First-principles data

1. K$_{2}$PaSbO$_{6}$ (space group P4/mmm): r2SCAN distance to the next valence band 0.00 eV
2. Pb$_{2}$InBr$_{5}$ (lead indium bromide) (space group P2$_{1}$/c): r²SCAN+rVV10 distance to the next valence band 0.03 eV